Simulation summary

At the r2SCAN meta-GGA level, Ba1 Se2 [C2/c] shows a calculated density of 4.84 g cm⁻³, an energy above the convex hull of competing phases of -5 meV per atom and a crystal binding energy relative to isolated atoms of 3.99 eV atom⁻¹. In experiments on it, the density is 4.94 g/cm³ (ThC2 type, X-ray diffraction).

According to r²SCAN+U, Cr5O4F8 [Cm] has a magnetic moment per atom of 0.8 μB/atom.

According to r²SCAN linear response, O6 Ra1 Ru2 [P-31m] has an energy width of the spin-wave dispersion from a linear-response (LR) calculation of 208 meV, a paramagnetic Curie temperature θp from linear-response theory of -933 K and a spin-wave velocity (linear response) of 74.0 km s⁻¹.

According to r²SCAN+rVV10, UO2(OH)2·H2O [Cm] has a calculated density of 4.59 g cm⁻³ and a crystal binding energy relative to isolated atoms of 4.84 eV atom⁻¹. In the lab, UO3(H2O)2 (β, Pbca) shows a density of 4.9 g/cm³.